[PBEsol] Th2N2Se (space group P-3m1), +1% uniaxial strain along [1-100] (remark: without LO-TO splitting): ω_max(Γ) = 486 1/cm
[LDA] Mg2ZnSeTe2 (space group I-4m2): electron effective mass = 0.13 m_0